Calculated properties

[DFT-r2SCAN] cubic Si (elemental silicon) [Fd-3m, No. 227], Pt_Si at the extrinsic Frank partial, Burgers vector 1/3⟨111⟩, line along ⟨110⟩, fault plane (111), core structure: 5/7 ring, with every atom fourfold, one defect per 15.4 Å of line (remark: this method missed its lab check): segregation energy to the dislocation with E_F at VBM + 0.16 eV, sign chosen so that positive means attraction = 1.34 eV, segregation energy to the dislocation with E_F at VBM + 0.42 eV, sign chosen so that positive means attraction = 1.42 eV
[dielectric-dependent r²SCAN hybrid on r²SCAN geometries] hexagonal SiC (carborundum) [P63mc, No. 186], F substituting for C at the 90° C-core basal Shockley partial, 4H polytype, Burgers vector 1/3⟨1-100⟩, line along ⟨11-20⟩, glide plane (0001), core structure: glide set, with the double-period reconstruction, one defect per 12.3 Å of line (remark: the same calculation in r2SCAN missed its lab check in Si): binding energy to the dislocation in charge state +1 (positive = attractive) = 3.82 eV
[HSE06 on r²SCAN geometries] GaAs [F-43m], S on As's site at the As core of the 30° Shockley partial, Burgers vector 1/6⟨112⟩, line along ⟨110⟩, glide plane (111), core structure: glide set, with its core atoms paired along the line, one defect per 16.0 Å of line (remark: the same calculation in r2SCAN missed its lab check in Si; includes the potential of a charged line, which depends on the cell): binding energy to the dislocation (positive = attractive) for a mid-gap Fermi level, charge state -1 at the core and +1 in the bulk = 0.81 eV, binding energy to the dislocation in charge state +1 (positive = attractive) = 0.10 eV
[dielectric-dependent r²SCAN hybrid on r²SCAN geometries] hexagonal GaN (gallium mononitride) [P63mc, No. 186], Ge substituting for Ga at a mixed (a+c) threading dislocation, Burgers vector 1/3⟨11-23⟩, line along [0001], glide plane (1-100), lowest core structure found, one defect per 10.4 Å of line (remark: the same calculation in r2SCAN missed its lab check in Si; may not be converged with the cell's size): binding energy to the dislocation in charge state +1 (positive = attractive) = 0.82 eV